First-principles data

| formula | symmetry | case | method | remark | result |
|---|---|---|---|---|---|
| Si-Ge bond breaking by HF(aq) in SiGe modeled as a SiH(GeH3)(OH)-GeH3 cluster | - | 3 further explicit waters, etchant at 1 mol/L, associative path | PBE0-D3(BJ)/SMD//B3LYP-D4 | this method missed its lab check; ωB97M-V's barriers for Ge and SiGe are far above those from measured etch rates | Gibbs free energy barrier at 25 °C (largest rise from the reactants or any preceding minimum) 70.9 kJ/mol; log10 of the pseudo-first-order Eyring rate constant per bond in s⁻¹ at 25 °C and 1 mol/L etchant 0.4 |
| single Mo adatom on the Mo/Cu(100) surface alloy with 25% Mo in the top layer | - | - | RPBE | not checked against measurements; the program warned about an electronic state; the added element's arrangement is assumed | Ed (hopping, easiest direction) 1.099 eV |
| monoclinic HfO2 | P21/c | As on O's site, charge +2, spin 1/2, on the O site with 3 Hf at a mean 2.08 Å, about C1 symmetry, nucleus: Hf with 6 O at 2.02 to 2.29 Å and 1 As at 2.83 Å, 2.83 Å from the atom with the most spin | HSE06 | this charge is never the stable one; the isotropic part lacks core polarization | A_iso(¹⁷⁷Hf) 62.6 MHz; ¹⁷⁷Hf anisotropic hyperfine parameter b (A∥ = a + 2b) 9.47 MHz |
| bare Mo(110) | - | reaction MoCp2H2 → C10H11Mo* + H* (by C-H scission; MoCp2H2 = bis(cyclopentadienyl)dihydridomolybdenum) at a full inhibitor layer of aniline (bound by aniline → C6H6N* + ½ H2; 2.6 per nm²), 1.54 nm² cell, gas at 10 Pa | transition-state theory on r2SCAN+rVV10 | not checked against measurements; an upper limit; from a constrained structure, not a true saddle; the true top may be higher; with estimated vibrations | Arrhenius Ea of the reaction from the adsorbed state at 250 °C 2.17 eV; log10 of the prefactor of the reaction from the adsorbed state in s⁻¹ at 250 °C 11.9; log k (base 10, k in s⁻¹) for the surface reaction from the adsorbed state at 250 °C -9.0; base-10 logarithm of the reactive sticking coefficient, 250 °C -19.7 |
| rutile-structured TiO2 with 4 fluorine substituted for oxygen and 1 missing titanium atom per 16 formula units | - | lowest arrangement found, stress-free, space group P1, the ideal rutile cell's axes a ≤ b, single domain at 0 K and fixed strain | LDA | the same calculation in r2SCAN+rVV10 missed its lab check; the cell is polar, so this may be a frozen ferroelectric's response; undoped rutile TiO2 comes out much too soft | dielectric constant along c between fields of ±1 MV/cm 155; induced polarization at 1 MV/cm in the stiffer direction along the c axis 13.29 μC/cm²; energy-storage density W at E = 1 MV/cm (E ∥ c, stiffer polarity) 6.19 J/cm³; field-induced polarization at 1 MV/cm along c (softer field polarity) 13.99 μC/cm²; stored energy density at 1 MV/cm along c (softer field polarity) 6.54 J/cm³ |
| monoclinic ZrO2 | P21/c | Ta migration by the vacancy mechanism, path: the lowest for long-range travel along one line, on Zr's site, paired with a vacancy of Zr, charge -3 | PBEsol | a rival form or path lies close; not checked against measurements | pressure derivative of the migration barrier, dE_m/dP -5.3 Å3; biaxial strain sensitivity of the activation energy for migration, (001) plane, tension positive 18 meV/%; slope of the hopping barrier versus tensile strain for uniaxial loading along [100] 39 meV/% |
| gaseous Mo(EtCp)(CO)2 | - | name: dicarbonyl(ethylcyclopentadienyl)molybdenum | B2GP-PLYP-D3(BJ)//ωB97X-D3(BJ) | not checked against measurements | electron affinity at the fixed neutral geometry 1.61 eV; adiabatic electron affinity 1.86 eV |
| gaseous Ru(Me-amd)(CO)⁻ | - | triplet, anion of: carbonyl(N,N'-dimethylacetamidinato)ruthenium | r2SCAN-D4//ωB97X-D3(BJ) | the singlet is spin-contaminated, so the true gap may differ much | Eel(S = 0) − Eel(S = 1) 0.14 eV |
| aqueous cleavage of the B-N bond of B(OH)2-NHB(NH2)2 (a cluster model of boron nitride) by water | - | 3 further explicit waters, in pure water, associative path | PBE0-D3(BJ)/SMD//B3LYP-D4 | this method missed its lab check; the change with temperature is unreliable | log10 of the reaction rate per bond in 1/s from the Eyring equation for pure water at 80 °C -0.2; log10 of the reaction rate per bond in 1/s from the Eyring equation for pure water at 160 °C 0.4 |
| gaseous NbCl4(NHMe) | - | name: tetrachloro(methylamido)niobium | PBE0-D3(BJ)//ωB97X-D3(BJ) | not checked against measurements; the ion is at best metastable | adiabatic IP 8.67 eV |
| B19 AuCd | Pmma | (101) top surface, current in that plane and perpendicular to [010], single crystal with fully diffuse surfaces | r2SCAN + a Boltzmann size-effect model | not checked against measurements; its bulk resistivity comes from a calculation that missed its lab check | ρ(295 K) of a square wire, w = h = 5 nm 25.1 μΩ cm; ρ(295 K) of a square wire, w = h = 10 nm 16.3 μΩ cm; ρ(295 K) of a square wire, w = h = 20 nm 11.8 μΩ cm |
| carbon | Fd-3m, No. 227 | Hf substituting for C at an intrinsic stacking fault (ISF) on (111), charge 0 | r2SCAN (VASP) | not checked against measurements | ΔE_seg (site adjacent to the fault plane, nearest position, negative = segregation favored) -1.038 eV; change in fault energy per 1% of sites, estimated for a dilute random solid solution -41.3 mJ/m² |
| hexagonal pentatitanium trisilicide | - | (11-20) top surface, current in that plane and perpendicular to [0001], single crystal with fully diffuse surfaces | r2SCAN + a Boltzmann size-effect model | not checked against measurements; its bulk resistivity comes from a calculation that missed its lab check | ρ(295 K) of a square wire, w = h = 5 nm 111 μΩ cm; ρ(295 K) of a square wire, w = h = 10 nm 84.4 μΩ cm; ρ(295 K) of a square wire, w = h = 20 nm 71.9 μΩ cm |
| vacant O site in amorphous In–Ga oxide (In:Ga = 1:2) | - | 180-atom sample no. 7, Fermi level at the conduction band minimum, against ½O2 | HSE06 | a learned potential made the glass; not checked against measurements | defect formation energy at the lowest-energy site, q = +2 1.99 eV; defect formation energy at the lowest-energy site, q = 0 2.40 eV |
| 180° ferroelectric domain wall lying in the (11-20) plane of wurtzite MgTe | - | the armchair inversion boundary | r2SCAN+rVV10 | not checked against measurements | EDW 86.1 mJ/m²; Peierls barrier of the domain wall per unit area 85.8 mJ/m²; Ec for barrierless motion of the whole domain wall (0 K) 20 MV/cm; polarization change from one side of the DW to the other 87.7 μC/cm² |
| Ru(CH2CHCHCH2)(PhEt) adsorbed on Ru(10-15) | - | PhEt: ethylbenzene | detailed balance with unit sticking on r2SCAN+rVV10//rev-vdW-DF2 | the same calculation in rev-vdW-DF2 missed its lab check on binding energies | log10 k_des(200 °C) in s⁻¹ -37.2; log10 k_des(300 °C) in s⁻¹ -27.7; log10 k_des(400 °C) in s⁻¹ -21.1 |
| amorphous Ga-Zn oxide (Ga:Zn = 5:1) | - | O atom (bonded to 3 Ga at 1.85 to 1.91 Å), defect-free, quenched sample 2 | HSE06 on r2SCAN geometries | such values missed their lab check; a learned potential made the glass | C_Q(¹⁷O) 6.17 MHz |
| the reaction Rh(acac)(CO)2* → Rh(acac)(CO)* + CO* on Rh(111) precovered with 23.5 B per nm² | - | 1.57 nm² cell, acac: acetylacetonate | harmonic transition-state theory on RPBE//rev-vdW-DF2 | the layer has a lower arrangement that the search missed; the surface itself rearranges; the search may have missed a lower arrangement of the layer; only an estimate, as no saddle converged; may be too fast, as any rise to the separated fragments isn't counted | log10 of the reactive sticking coefficient at 300 °C -4.1 |
| gas-phase reaction In(tBu)3 → InH(tBu)2 + Me2C=CH2 | - | - | ωB97M-V//PBE0-D3(BJ) | not checked against measurements | reaction enthalpy ΔHr at T = 298 K 69.5 kJ/mol; ΔGr at 298 K and 1 bar 12 kJ/mol; ΔGr at 500 K and 1 bar -29 kJ/mol; ΔGr at 700 K and 1 bar -69 kJ/mol |
| gaseous MnOCl | - | name: chlorooxomanganese | ωB97M-V without VV10//ωB97X-D3(BJ) | spin-contaminated | μ_tot 0.22 D |
| 4H-SiC:Ga (P63mc, [Ga] = 1.3×10²¹ cm⁻³, 2.78% of Si sites) | - | periodic array of neutral dopants, site beside 4 C (hexagonal), at the undoped r2SCAN lattice, site symmetry 3m, no spin-orbit coupling | HSE06 on r2SCAN geometries | not checked against measurements; another form is close in energy, and other methods may prefer it | valence-band shift ΔEv relative to the undoped crystal, aligned at the host cores 0.239 eV; Bloch character retained by the valence band edge 79 %; Ga character of the VBM 5.9 %; ΔEC on doping (host-core aligned) 0.094 eV; unfolded weight at the conduction band edge Ec 98 %; CBM weight on Ga 0.9 % |
| a shorted capacitor of polar (Pca21) Hf0.5Zr0.5O2 (111) between Cr(111) electrodes | - | 6 cation planes thick, ordered alloy, bcc Cr strained to fit the film, abrupt single-domain model, polarization counted from cubic fluorite | PBEsol on r2SCAN+rVV10 geometries | the same calculation in HSE06 missed its lab check; the electrode is strained by up to 6.0%; sensitive to spin | n-type Schottky barrier with polarisation pointing away from the interface 0.90 eV; electron SBH at the interface on the head side of the polarization vector 1.26 eV; p-type Schottky barrier with polarisation pointing away from the interface 3.14 eV; Schottky barrier for holes ΦBp (P toward the contact) 2.78 eV |
| amorphous InGaZnO4 quenched at 270 K/ps | - | Zn atom (bonded to 4 O; 3.63 Å from the defect) at an O vacancy holding one H (charge -1; as H on metal; the missing O was bonded to 1 In, 1 Ga and 2 Zn; nearest metals Ga at 1.9 Å, In at 2.2 Å, Zn at 2.2 Å, Zn at 2.7 Å and Zn at 3.6 Å) | r2SCAN | such values missed their lab check; a learned potential made the glass; it may ionize in a larger cell; metals trap two of the electrons, and in HSE06 such forms are almost never as stable as charge +1; the sign means little, as η is near 1 | ⁶⁷Zn quadrupolar coupling constant C_Q 15.6 MHz; η (EFG) 0.94 |
| α-cristobalite SiO2(101) surface with 4.9 single silanol groups per nm² | - | band of the bend of OH bonded to Si (the higher in wavenumber of 2 such; one mode per cell) at the reacting site after the step O-HfCl3* + N2H4 → O-HfCl2(NHNH2)* + HCl (earlier: HfCl4 binds at O-H and loses Cl as HCl), 1.6 nm² cell | rev-vdW-DF2 | not checked against measurements; the product may have lower forms | infrared band strength per cell for out-of-plane polarisation 0.0 km/mol |
| reaction Rh(acac)* → Rh* + acac* on Si-terminated MnP-type RhSi(011) (axes b < a < c) | - | acac: acetylacetonate | optB88-vdW//rev-vdW-DF2 | this method puts whole depositions too far uphill | reaction energy relative to isolated adsorbed species, without coadsorbate interactions 0.85 eV |
| Ruddlesden-Popper Sr3Ti2O7 with 1 La for Sr and 1 Al for Ti in 2 formula units | - | lowest arrangement found, stress-free, space group Amm2, the ideal Ruddlesden-Popper cell's axes a ≤ b | r2SCAN+rVV10 | this method missed its lab check; functionals disagree on whether it's polar | polar soft-mode frequency ωSM along a 158 1/cm; soft-mode frequency (E ∥ b) 158 1/cm; c-axis soft-mode frequency 207 1/cm; relative contribution of the soft mode to the lattice dielectric constant along a 0.19; proportion of the ionic dielectric response along b arising from the soft phonon 0.19; ratio of the soft-mode dielectric strength to the ionic permittivity along c 0.11 |
| GaAs (F-43m) with Bi replacing 3.12% of the As atoms (6.9×10²⁰ cm⁻³) | - | periodic array of neutral dopants, at the undoped r2SCAN lattice, no spin-orbit coupling | LAK on r2SCAN geometries | not checked against measurements | rms electron–impurity matrix element times supercell volume at momentum transfer 0.96 Å⁻¹, 0.42 eV from the band edge 41 eV Å³ |
| wurtzite Al0.67Sc0.33N alloyed with Ga at 16.7% of the cation sites | - | stress-free, one quasi-random Al24Sc16Ga8N48 cell, lowest unconstrained path found for polarization reversal in 48 formula units | LDA | not checked against measurements | switching barrier Eb 68.1 meV per formula unit |
| clean (0001) surface of cobalt | - | surface Co atom (bonded to 9 Co, and to Br of the adsorbate; 0.1 Å above the adsorbate-free surface's top heavy atom; one of 3 alike) beside reacted HBr (split into Br (on Co) and H (on Co)), coverage 1.19 per nm² | r2SCAN on r2SCAN+rVV10 geometries | other products may be lower | net Bader charge of the cobalt atom in the ground state 0.09 e; Bader charge on Co in the core-hole state, including the charge of the hole -0.03 e; local spin magnetic moment on Co in the ground state 1.83 μ_B; Co atomic spin moment (core-hole state) 0.52 μ_B |
| Sn-doped monoclinic HfO2 (P21/c) with 6.25% of cation sites doped and uncompensated O vacancies on 3.12% of O sites | - | stress-free, one quasi-random Hf30Sn2O62 cell | r2SCAN+rVV10 | - | density ρ 10.006 g/cm^3; effective polar optical phonon frequency 337 1/cm |
| nickel monoaluminide | Pm-3m, No. 221 | isolated 1.21 nm thick (110) slab, 6 atomic layers, 300 K, current along [001] | PBEsol on rescaled r2SCAN geometries | not checked against measurements | ballistic-limit G/W (chemical potential shift Δμ = -0.2 eV) 15.6 G₀/nm; ballistic-limit G/W (chemical potential shift Δμ = -0.1 eV) 16.5 G₀/nm; ballistic-limit G/W (chemical potential shift Δμ = +0.1 eV) 14.9 G₀/nm; ballistic-limit G/W (chemical potential shift Δμ = +0.2 eV) 14.3 G₀/nm |
| gaseous AlHCl⁻ | - | singlet, anion of: chlorohydridoaluminium | ωB97X-D3(BJ) | - | Al–H distance 1.691 Å; Al–Cl distance 2.294 Å; Cl–Al–H angle 95 degrees |